DFT results

compound, functional, remark, thermochemical threshold energy at 0 K [eV]
gas-phase negative ion formation via e⁻ + CdH₂ → CdH⁻ + H, PBE0-D3(BJ)//ωB97X-D3(BJ), not checked against measurements, 2.00
the gas-phase dissociative electron attachment e⁻ + GeCl3(NiPr2) → GeCl3 + NiPr2⁻, r2SCAN-D4//ωB97X-D3(BJ), not checked against measurements, 2.02
the gas-phase dissociative ionization e⁻ + SiMe2(tBu) → SiMe2⁺ + tBu + 2 e⁻, CCSD(T)//ωB97X-D3(BJ), not checked against measurements, 10.16
the gas-phase dissociative electron attachment e⁻ + ZnEt(OiPr) → Zn(OiPr) + C2H5⁻, PBE0-D3(BJ)//ωB97X-D3(BJ), not checked against measurements, 3.21